crystal	symmetry	method	result
C11H14N2O3	P1	r2SCAN+rVV10	occupation n_2p per N atom 3.5; DOS-weighted average of E − E_VBM over occupied N 2p states -5.55 eV
La2RhPd2	Amm2	DFT-r2SCAN	occupation n_5d per La atom 2.0; centre of gravity of the occupied La 5d states with respect to the Fermi energy -2.49 eV; occupation n_4f per La atom 0.2; centre of gravity of the occupied La 4f states with respect to the Fermi energy -2.10 eV; occupation n_4d per Rh atom 8.4; centre of gravity of the occupied Rh 4d states with respect to the Fermi energy -2.21 eV
Li2Mg2RhPdZn2	P-4m2	DFT-r2SCAN	occupation n_4d per Rh atom 9.0; centre of gravity of the occupied Rh 4d states with respect to the Fermi energy -2.21 eV; occupation n_4d per Pd atom 9.7; centre of gravity of the occupied Pd 4d states with respect to the Fermi energy -3.34 eV; occupation n_3d per Zn atom 10; centre of gravity of the occupied Zn 3d states with respect to the Fermi energy -7.23 eV
PrIrIn5	P4/mmm	DFT-r2SCAN	occupation n_5d per Pr atom 2.6; centre of gravity of the occupied Pr 5d states with respect to the Fermi energy -2.45 eV; occupation n_5d per Ir atom 8.2; centre of gravity of the occupied Ir 5d states with respect to the Fermi energy -2.69 eV; occupation n_5s per In atom 1.1; centre of gravity of the occupied In 5s states with respect to the Fermi energy -5.86 eV
Cu6Au5Sb	Immm	DFT-r2SCAN	occupation n_5p per Sb atom 3.8; centre of gravity of the occupied Sb 5p states with respect to the Fermi energy -4.46 eV
TiPt7Ge2	I4/mmm	DFT-r2SCAN	occupation n_4p per Ge atom 2.8; centre of gravity of the occupied Ge 4p states with respect to the Fermi energy -5.11 eV
YMgRu	P21/c	DFT-r2SCAN	occupation n_4d per Y atom 2.1; centre of gravity of the occupied Y 4d states with respect to the Fermi energy -1.90 eV; occupation n_4d per Ru atom 7.7; centre of gravity of the occupied Ru 4d states with respect to the Fermi energy -2.00 eV
LaNi9Ge2	I41/amd	DFT-r2SCAN	occupation n_5d per La atom 2.4; centre of gravity of the occupied La 5d states with respect to the Fermi energy -2.81 eV; occupation n_4f per La atom 0.2; centre of gravity of the occupied La 4f states with respect to the Fermi energy -1.81 eV; occupation n_3d per Ni atom 8.9; centre of gravity of the occupied Ni 3d states with respect to the Fermi energy -1.84 eV
Ti3SnO	Cmcm	DFT-r2SCAN	occupation n_2p per O atom 4.9; centre of gravity of the occupied O 2p states with respect to the Fermi energy -7.80 eV
Y4SbAsS2	P2/m	DFT-r2SCAN	occupation n_4d per Y atom 2.1; occupation n_5s per Sb atom 1.5; centre of gravity of the occupied Sb 5s states with respect to the Fermi energy -9.92 eV; occupation n_5p per Sb atom 3.9; centre of gravity of the occupied Sb 5p states with respect to the Fermi energy -2.89 eV; occupation n_4s per As atom 1.5
K2PtTeS	Imm2	r2SCAN+rVV10	occupation n_3p per K atom 6.0; DOS-weighted average of E − E_VBM over occupied K 3p states -14.13 eV; occupation n_5d per Pt atom 8.9; DOS-weighted average of E − E_VBM over occupied Pt 5d states -2.50 eV; occupation n_5s per Te atom 1.8; DOS-weighted average of E − E_VBM over occupied Te 5s states -10.98 eV
SrSiO3	P-1	DFT-r2SCAN	occupation n_3p per Si atom 0.9; DOS-weighted average of E − E_VBM over occupied Si 3p states -3.92 eV; occupation n_2p per O atom 5.2; DOS-weighted average of E − E_VBM over occupied O 2p states -2.13 eV
LiTl3Sb2Se6	C2/m	r2SCAN+rVV10	occupation n_4p per Se atom 4.5; centre of gravity of the occupied Se 4p states with respect to the Fermi energy -2.53 eV
C8H12CdN10O2	Cc	r2SCAN+rVV10	occupation n_2p per N atom 3.5; DOS-weighted average of E − E_VBM over occupied N 2p states -4.27 eV; occupation n_1s per H atom 0.7; DOS-weighted average of E − E_VBM over occupied H 1s states -4.78 eV
Ta4Ru2N	Fd-3m	DFT-r2SCAN	occupation n_5d per Ta atom 3.7; centre of gravity of the occupied Ta 5d states with respect to the Fermi energy -3.07 eV; occupation n_4d per Ru atom 7.2; centre of gravity of the occupied Ru 4d states with respect to the Fermi energy -3.06 eV; occupation n_2p per N atom 4.1; centre of gravity of the occupied N 2p states with respect to the Fermi energy -6.36 eV
AgSe2O5	Pbcn	DFT-r2SCAN	occupation n_4d per Ag atom 9.4; DOS-weighted average of E − E_VBM over occupied Ag 4d states -2.74 eV; occupation n_4p per Se atom 2.1; DOS-weighted average of E − E_VBM over occupied Se 4p states -5.20 eV; occupation n_2p per O atom 4.8; DOS-weighted average of E − E_VBM over occupied O 2p states -3.25 eV